Computed values

crystal  space group  system  theory  remark  result
dehydrated surface of amorphous SiO2 bearing strained, exposed Si centers and 1.4 free OH groups per square nanometer  -  AsH3 adsorbed, 1.45 nm² surface unit cell  r2SCAN+rVV10  not checked against measurements; one patch of a glass that a learned potential made; the slab has a lower form  molecular adsorption energy (negative if bound) -0.40 eV
gaseous Mo(C4H6)(CO)4  -  C4H6: butadiene  ωB97M-V//PBE0-D3(BJ)  -  ground-state spin multiplicity 1
amorphous Si3N4 with 4.3×10¹⁴ cm⁻² NH2 and 4.3×10¹⁴ cm⁻² NH  -  HfCl4 adsorbed on a full inhibitor layer of 2,2,6,6-tetramethyl-3,5-heptanedione (enol) (bound by Hthd + NH2* → C11H19O2* + NH3; 1.7 per nm²), 1.16 nm² supercell, gas pressure 10 Pa  transition-state theory on optB88-vdW//r2SCAN+rVV10  not checked against measurements; one patch of a glass that a learned potential made; the slab has a lower form; with estimated vibrations  log10 of the equilibrium fractional coverage by the intact molecule, ignoring reactions (250 °C) -8.1
am-InGaZnO4  -  Ga atom (bonded to 4 O at 1.83 to 1.86 Å) (the higher in coupling of 2 such), non-defective cell, melt-quench realization 8  r2SCAN  such values missed their lab check; a learned potential made the glass  quadrupole coupling C_Q of ⁷¹Ga 14.7 MHz; field-gradient asymmetry η 0.20
slab model of the orthorhombic Pca21 Hf0.5Zr0.5O2 (001) surface (free-standing, 6 cation layers)  -  polar axis: c, ordering: alternate Hf and Zr planes, adsorbates per 26 Å²: 1 OH⁻ on positive face, 1 H⁺ on negative face  PBEsol on r2SCAN+rVV10 geometries  not checked against measurements; sensitive to the arrangement of H  vacuum level at the polarization's positive face minus that at its negative face 0.15 eV
gaseous TeH(SMe)⁺  -  doublet, cation of: hydrido(methanethiolato)tellurium  ωB97X-D3(BJ)  -  zero-point energy 1.263 eV; lowest harmonic wavenumber 107 cm-1; highest harmonic wavenumber 3198 cm-1
homogeneous gas-phase protolytic reaction between NbI5 and N2H4 producing Nb(NH2NH)I4 and HI  -  -  ωB97X-D3(BJ)  -  reaction entropy at 298 K and 1 bar -24.0 J/(mol K); zero-point contribution to the reaction enthalpy -10.5 kJ/mol
product-side complex on the gas-phase ligand-exchange pathway from In(CH3)3 + AlH3 to InH(CH3)2 + AlH2(CH3)  -  calculated as a singlet  PBE0-D3(BJ)//ωB97X-D3(BJ)  not checked against measurements  enthalpy at 298 K relative to the separated reactants -151.8 kJ/mol
(100) facet of δ-ZnCl2  -  reaction Zn(CH3)* + Cl* → Zn vacancy + ZnCl(CH3)(g) at a top Zn atom (originally bonded to 4 Cl), surface unit cell of 1.82 nm²  r2SCAN+rVV10  not checked against measurements; a state may be metastable  desorption energy of the etch product 1.76 eV
rearranged form of hydroxylated hexagonal La2O3(0001), with OH  -  surface unit cell of 1.20 nm²  r2SCAN+rVV10  -  highest occupied level of the slab's upper half (relative to vacuum) -4.64 eV; lowest unoccupied level of the slab's upper half (relative to vacuum) -0.80 eV
osmium  P6_3/mmc, hexagonal  unsupported 0.47-nm-thick nanosheet with (10-10) faces, made, 4 atomic planes, both surfaces ending in Os 0.79 Å above the adjacent plane as cut  r2SCAN  not checked against measurements  excess energy over the bulk crystal (0 K) 1.257 eV/atom; excess energy per nominal surface area (0 K) 3.40 J/m²
a-BN with sp² hybridization  -  one He atom, most stable site in a single supercell, center 2.76 Å from the nearest unperturbed host atom, shortest guest–host distance d(He–B) = 2.76 Å  rev-vdW-DF2 on r2SCAN+rVV10 geometries  not checked against measurements; the glass is a bond-switching model  solution energy (from the free gas, negative if bound) -0.02 eV
Cu2O(100) with 5.6 bridging OH per nm² (a model of copper's native oxide)  -  reaction O-H* + Hf(NO3)4 → O-Hf(NO3)3* + HNO3, 1.43 nm² cell, gas at 10 Pa  transition-state theory on optB88-vdW//r2SCAN+rVV10  r2SCAN+rVV10 missed its lab check on sticking probabilities  log10 of the net rate per site in s⁻¹, ignoring competing reactions (150 °C) 4.1; log10 of the net rate per site in s⁻¹, ignoring competing reactions (250 °C) 4.0; log10 of the net rate per site in s⁻¹, ignoring competing reactions (350 °C) 4.0; log10 of the net rate per site in s⁻¹, ignoring competing reactions (450 °C) 4.0
gaseous MoO2I  -  name: iododioxomolybdenum  ωB97M-V without VV10//ωB97X-D3(BJ)  not checked against measurements  mean static electronic polarizability 11.8 Å³
an isolated pair of neutral Ne and Os atoms  -  lowest electronic state found, spin-unrestricted  scalar-relativistic r2SCAN  -  net number of unpaired spins (1.2 Å apart) 2; net number of unpaired spins (1.3 Å apart) 2; net number of unpaired spins (1.4 Å apart) 2; net number of unpaired spins (1.5 Å apart) 2; net number of unpaired spins (1.6 Å apart) 2; net number of unpaired spins (1.8 Å apart) 4
gas-phase reaction GaMe2(OSiMe3) → GaMe2 + OSiMe3  -  -  PBE0-D3(BJ)  not checked against measurements  bond dissociation enthalpy at 298 K 453.7 kJ/mol; reaction entropy at 298 K and 1 bar 169 J/(mol K)
P42/nmc-phase Hf0.5Zr0.5O2 whose cation sites are 6.25% Ca and whose O sites are 3.12% vacant, the vacancies compensating the dopant  -  in-plane lattice fixed to the polar phase's (001) plane at 0% biaxial strain, most stable orientation of this phase, one Hf15Zr15Ca2O62 special quasirandom structure  PBEsol  not checked against measurements; the tetragonal cell is distorted, and is tetragonal only on average  mean optical permittivity 5.19
bare (0001) surface of α-Al2O3  -  surface Al atom (bonded to 3 O, and to Se of the adsorbate; 0.6 Å above the adsorbate-free surface's top heavy atom) beside reacted H2Se (split into HSe (on Al) and H (on O)), at a coverage of 0.73/nm²  PBEsol ΔSCF on r2SCAN+rVV10 geometries  its lab check passed, but had no case like this; its calibration, in a metal, may not carry over; other products may be lower  core-level Al 2p3/2 binding energy (from the vacuum level of the adsorbate-free surface, calibrated to one measured line) 78.26 eV
zinc-blende InAs  F-43m  interstitial Si  r2SCAN+rVV10  -  Bader charge of the Si atom (defect charge +2) 0.49 e
freestanding anatase-phase (I41/amd) TiO2 nanosheet with (101) faces and 4 cation layers  -  2×1 slab, coverage of 2 HF per 39 Å² on each face  r2SCAN+rVV10  not checked against measurements  surface stress along the cell's 7.55 Å edge (positive if tensile) 0.33 N/m; surface stress perpendicular to the cell's 7.55 Å edge (positive if tensile) 0.72 N/m; magnitude of the shear surface stress along the cell's 7.55 Å edge 0.00 N/m
Σ99 (7 7 10)[1-10] symmetric tilt grain boundary in bcc Mo  -  -  PBEsol  the same calculation in r2SCAN missed its lab check  grain boundary energy 1.892 J/m²
platinum  Fm-3m, cubic  suspended 0.58 nm diameter [111]-oriented nanowire, 12 atoms/cell  PBEsol  this method missed its lab check on elements' work functions  work function 5.39 eV
tellurium-I  -  point defect Si_Te  DD-RSH-CAM + a hydrogenic model with r2SCAN's band mass  an unsure finite-size correction; spin-orbit coupling matters here, and is left out; this method missed its lab check  transition level above valence band (-1/-2) 0.00 eV; transition level below conduction band (-1/-2) 0.44 eV
otherwise H-covered GaN(0001)  -  reaction Mg(C5H5)2(g) + NH2* → NH(MgC5H5)* + C5H6(g) (exchange with a surface group; the two bonds swap partners) at a surface Ga atom, H on three top atoms in four, a neighbouring Ga bears H, 1.05 nm² cell  r2SCAN+rVV10  not checked against measurements; the surface rearranged as it relaxed  adsorption energy before reaction (negative if bound) -1.36 eV; reaction energy (from the separated reactants to the separated products) 0.25 eV; reaction energy (from the separated reactants to the adsorbed products, before desorption) -0.26 eV; desorption energy of the gaseous product 0.51 eV
monoclinic hafnia  -  point defect C_O, defect charge +4, O site with CN = 3, C1 point symmetry  r2SCAN  -  mean distance from C to 2 O neighbours (for the defect's C) 1.314 Å; net spin moment 0 μB
NiAl(110) with a terrace Br coverage of 1.1 nm⁻²  -  etch step *AlBr + *Br → AlBr2(g) (the Al is an adatom, and takes Br from the terrace), surface unit cell of 0.92 nm²  RPBE//r2SCAN+rVV10  not checked against measurements; a higher saddle may lie on the way  activation barrier 0.06 eV; reverse barrier (from the adsorbed products) 0.39 eV
gas-phase dissociative ionization e⁻ + Zr(OEt)4 → Zr(OEt)3 + OEt⁺ (rearranged) + 2 e⁻  -  -  ωB97M-V//ωB97X-D3(BJ)  not checked against measurements  thermochemical threshold energy at 0 K 11.08 eV
Ru (0001), bare  -  tricarbonyl(trimethylenemethane)ruthenium adsorbed on a full inhibitor layer of trichloro(propyl)silane (bound by Si(nPr)Cl3 → SiC3H7Cl* + 2 Cl*; 1.3 per nm²), 1.57 nm² surface unit cell  transition-state theory on optB88-vdW//r2SCAN+rVV10  not checked against measurements; the inhibitors move aside, over an unknown barrier; with estimated vibrations  Arrhenius activation energy of molecular desorption (250 °C) 1.19 eV; log10 of the rate constant of molecular desorption in s⁻¹ (150 °C) 4.0; log10 of the rate constant of molecular desorption in s⁻¹ (250 °C) 6.8; log10 of the rate constant of molecular desorption in s⁻¹ (350 °C) 8.6
gas-phase DI channel e⁻ + GaH(PH3) → 2e⁻ + Ga(PH3)⁺ + H  -  -  CCSD(T)//ωB97X-D3(BJ)  not checked against measurements  thermochemical threshold energy at 0 K 8.17 eV
4H-silicon carbide  -  point defect P_Si, 4H structure, k site of the Si sublattice, defect charge +1, 1e20 defects per cm³, phonon-carrier scattering excluded, isotropic average  PBEsol (partly with r2SCAN force constants) + T-matrix and Boltzmann transport  the same calculation in r2SCAN missed its lab check on dopants that give free carriers; the defect's scattering is probably a little low  lattice thermal conductivity at 300 K (free paths limited by boundaries to 20 nm) 31.0 W/(m K); lattice thermal conductivity at 300 K (free paths limited by boundaries to 100 nm) 88.4 W/(m K); lattice thermal conductivity at 300 K (free paths limited by boundaries to 1000 nm) 219 W/(m K)
Hf2NiP  P21/m  r2SCAN structure, axes b < a < c  r2SCAN + Boltzmann transport with a constant mean free path  this method missed its lab check; so anisotropic that a polycrystal's value can lie far from the mean  apparent carrier density from the size of the mean Hall coefficient at 295 K 2.38 ×10²² cm⁻³; Hall mobility at 295 K per nm of mean free path 1.39 cm²/(V s)
a-InZnO (In:Zn = 1:3)  -  Zn atom (bonded to 4 O; 2.35 Å from the defect) at interstitial H (charge -1; as a hydroxyl; nearest metals Zn at 2.2 Å, Zn at 2.4 Å, Zn at 2.4 Å, Zn at 2.4 Å and Zn at 2.4 Å)  r2SCAN  such values missed their lab check; a learned potential made the glass; it may ionize in a larger cell; metals trap two of the electrons, and in HSE06 such forms are almost never as stable as charge +1  quadrupole coupling C_Q of ⁶⁷Zn 27.3 MHz; field-gradient asymmetry η 0.22